First-principles data

Formula  Symmetry  System  Theory  Remark  Substitution energy E_sub [eV]
P4 Pd1 Sr3  Immm, orthorhombic  strontium-site calcium (8-fold site), 1-in-12 replacement  DFT-HSE06  doubtful: it includes the strain energy of another functional's geometry  0.23
Al1 Ru6 Zr5  C2/m, monoclinic  zirconium-site tantalum (site 3 of 3), 1-in-10 replacement  DFT-r2SCAN  -  0.33
Al1 As1 Ga2 N2  P3m1, trigonal  aluminum-site zinc (3-fold site), 1-in-6 replacement  DFT-PBEsol  -  0.57
tetragonal molybdenum digermanide  -  germanium-site rhenium, 1-in-18 replacement  DFT (LDA)  doubtful: it includes the strain energy of another functional's geometry  2.92
Hf₂Si (dihafnium silicide)  I4/mcm, tetragonal  hafnium-site cobalt, 1-in-16 replacement  PET-OMat-S (machine-learned potential)  -  2.09
Ti2CSb  R-3m  B substituting for C, 1 in 7  DFT-HSE06  -  0.72
2H-niobium disulfide  -  niobium-site calcium, 1-in-8 replacement  DFT (LDA)  doubtful: it includes the strain energy of another functional's geometry  1.81
Pt (platinum)  Fm3̄m, cubic  substitutional iridium, 1-in-27 replacement  PET-OMAD-S (machine-learned potential)  -  0.21
ordered Ga₀.₂₅Al₀.₇₅P₀.₅Sb₀.₅  Amm2, orthorhombic  gallium-site lead, 1-in-4 replacement  PET-OMat-S (machine-learned potential)  -  1.21
Cu2 La2 O5  Pbam, orthorhombic  lanthanum-site molybdenum, 1-in-8 replacement  DFT-PBEsol  doubtful  4.11
Ge1 In1 N2 Ti4  P6̄m2, hexagonal  nitrogen-site carbon, 1-in-8 replacement  DFT (LDA)  doubtful: it includes the strain energy of another functional's geometry  2.27
Mn1 Nb3 S6  P6₃22, hexagonal  manganese-site cadmium, 1-in-4 replacement  OFR2  doubtful: it includes the strain energy of another functional's geometry  0.67
Ba5 Ga5 Sn1  P6̄m2, hexagonal  gallium-site silicon (3-fold site), 1-in-20 replacement  SevenNet-0 (machine-learned potential)  -  0.27
ordered In₀.₇₅Al₀.₂₅As  Amm2, orthorhombic  indium-site lead (site 1 of 2), 1-in-12 replacement  r2SCAN+rVV10+SOC  doubtful: it includes the strain energy of another functional's geometry  1.52
Ag2 La1 Sn1  P6₃/mmc, hexagonal  tin-site germanium, 1-in-8 replacement  DFT-PBEsol  -  0.56
Au1 K1 P1 Rb1  P2₁/m, monoclinic  gold-site lead, 1-in-8 replacement  LAK  doubtful: it includes the strain energy of another functional's geometry  2.16
Mn4 Nb1 Ti3  Pmmm, orthorhombic  titanium-site tungsten (14-fold site), 1-in-12 replacement  r2SCAN+SOC  -  -0.18
Ga5 Mg2  I4/mmm, tetragonal  magnesium-site copper, 1-in-12 replacement  AM05  doubtful: it includes the strain energy of another functional's geometry  0.86
Sb3 Sc10 Te3  P6̄2m, hexagonal  tellurium-site iodine, 1-in-6 replacement  DFT-HSE06  -  1.79
Chevrel-phase Mo₃Te₄  -  molybdenum-site gold, 1-in-12 replacement  DFT-PBEsol  -  1.06
C15 ytterbium dialuminide  -  aluminum-site silicon, 1-in-16 replacement  DFT-r2SCAN  -  -0.03
Co5 Si3  P6₃/mcm, hexagonal  cobalt-site iron (8-fold site), 1-in-20 replacement  PET-OMat-S (machine-learned potential)  -  0.20
AgIn5Te8  P-42m  Sb substituting for Te (next to 1 Ag and 2 In), 1 in 16  SCAN+rVV10  doubtful: it includes the strain energy of another functional's geometry  1.07
Ag1 Sc1 Se2  R3m, rhombohedral  selenium-site arsenic (6-fold site), 1-in-14 replacement  PET-MAD-S 1.6 (machine-learned potential)  -  1.42
ordered Sr₀.₇Ca₀.₃  P1̄, triclinic  strontium-site barium (site 2 of 4), 1-in-21 replacement  DFT-HSE06  -  0.03
Cu2CdSnSe2Te2  Fmm2  As substituting for Te, 1 in 8  DFT-r2SCAN  -  0.65
Sn3 Y5  P6₃/mcm, hexagonal  tin-site antimony, 1-in-12 replacement  PET-OMat-S (machine-learned potential)  -  -0.50
alpha-nickel molybdate  -  molybdenum-site tantalum (site 1 of 2), 1-in-4 replacement  vdW-DF2  doubtful: it includes the strain energy of another functional's geometry  -1.66
Ruddlesden–Popper Sr₃Ti₂O₇  I4/mmm, tetragonal  titanium-site antimony, 1-in-8 replacement  PET-OMat-S+D3(BJ) (machine-learned potential)  -  5.30
S2 Se1 Zn3  P2₁, monoclinic  zinc-site boron (site 2 of 3), 1-in-12 replacement  MACE-MPA-0 (machine-learned potential)  -  2.48
Hf1 Sc4 Y1  Amm2, orthorhombic  yttrium-site titanium, 1-in-6 replacement  DFT-HSE06  doubtful: it includes the strain energy of another functional's geometry  0.33
c-zirconium(IV) nitride  -  zirconium-site tin, 1-in-12 replacement  DFT-r2SCAN  -  5.79